Simulation summary

CaBe2Ge2-type SrPd<sub>2</sub>Sb<sub>2</sub> by DFT (r2SCAN) => mean Bader charge (Sr) 1.44 e, mean Bader charge (Pd) -0.66 e, mean Bader charge (Sb) -0.06 e